Computed values

We ran transition-state theory on rev-vdW-DF2//r²SCAN+rVV10 on the etch step (*Si)3SiF + HF(g) → (*Si)2SiF2 + *SiH (HF breaking the Si-Si back bond) on Si(111), with one H on each top Si atom (1.15 nm² cell) (remark: r2SCAN+rVV10 missed its lab check on barriers) and found that its lg(r/s⁻¹) per free surface site at 25 °C, starting from the gas at a pressure of 1 Torr is -20.6, its lg(r/s⁻¹) per free surface site at 250 °C, starting from the gas at a pressure of 1 Torr is -10.5, its lg(r/s⁻¹) per free surface site at 600 °C, starting from the gas at a pressure of 1 Torr is -5.0, its log10 of the rate coefficient in s⁻¹ for crossing the activation barrier from the adsorbed state, 25 °C is -15.4 and its log10 of the rate coefficient in s⁻¹ for crossing the activation barrier from the adsorbed state, 250 °C is -3.7.

We ran scalar-relativistic PBE0 on a free pair of neutral selenium and thallium atoms (lowest-energy state found, separate α and β spatial orbitals) (remark: unlike r2SCAN's) and found that its net number of unpaired spins at a separation of 0.4 Å is 3.

We ran optB88-vdW//r²SCAN+rVV10 on an inhibitor layer of iodoethane (bound by EtI + H* → C2H5* + HI) on amorphous Al2O3 with 7.2 OH/nm² (cell footprint 1.11 nm²) (remark: r2SCAN+rVV10 missed its lab check on layers' densities and losses; one patch of a glass that a learned potential made; the slab has a lower form) and found that its reaction energy per added molecule from 0 to 0.9 per nm² is 0.15 eV, its reaction energy per added molecule from 0.9 to 1.8 per nm² is 0.27 eV, its reaction energy per added molecule from 1.8 to 2.7 per nm² is 0.17 eV and its reaction energy per added molecule from 2.7 to 3.6 per nm² is 0.24 eV.

We ran harmonic transition-state theory on rev-vdW-DF2 on the reaction Ru(PhEt)(chd)* → Ru(chd)* + PhEt* on Ru(10-15) (PhEt: ethylbenzene, chd: 1,3-cyclohexadiene) (remark: this method missed its lab check on barriers; a bond is so stretched that an adsorbate may be little more than its pieces; the barrier may be too low, as DFT didn't follow the whole path) and found that its base-10 logarithm of the forward reaction rate constant in s⁻¹ at 200 °C is 11.5, its base-10 logarithm of the forward reaction rate constant in s⁻¹ at 300 °C is 11.8 and its base-10 logarithm of the forward reaction rate constant in s⁻¹ at 400 °C is 12.0.